With SOGGA11, we obtain for substitutional Mg on the Ti site (Mg_{Ti}) (6-fold site) in OTi (P-62m) (1 in 18) (remark: doubtful: it includes the strain energy of another functional's geometry) a ΔE_sub of 0.86 eV.
Calculations on the (100) facet of BaGaPt (P4/nmm) (6.9 Å film) with HSE12s yield a calculated VBM–CBM gap of 0.00 eV.
With BEEF-vdW, we obtain for substitutional Sb on the Zn site (Sb_{Zn}) (site 5 of 5) in Mg3S5Te3Zn5 (P3m1) (1 in 15) (remark: doubtful: it includes the strain energy of another functional's geometry) a ΔE_sub of 2.39 eV.
With r2SCAN+rVV10, we obtain for a neutral W-on-Ta antisite (site 2 of 2) in Ta2WMoN4 (P3m1) (32-atom cell, from the pure elements) (remark: doubtful: it includes the strain energy of another functional's geometry) an energy of formation of 1.50 eV.
With vdW-DF-cx, we obtain for substitutional Lu on the Hf site (Lu_{Hf}) in HfS3 (P2_1/m) (1 in 8) (remark: doubtful: it includes the strain energy of another functional's geometry) a ΔE_sub of 0.68 eV.
Calculations on substitutional In on the Bi site (In_{Bi}) in Bi2Pd4Sb2Sr3 (P-3m1) (1 in 8) with AM05 yield a D(E) averaged from about 0.4 eV below to about 0.4 eV above E_F of 0.362 states/eV per atom.
Calculations on the neutral La vacancy (V_{La}) (12-fold site) in Al4La3Si6 (P-3m1) (52-atom cell) with HSE06 yield a D(E) averaged from about 0.4 eV below to about 0.4 eV above E_F of 0.255 states/eV per atom.
With r²SCAN, we obtain for Al3MnSi2Y3 (P-62m) (remark: not the ground state; doubtful) a formation energy of -0.67 eV/atom.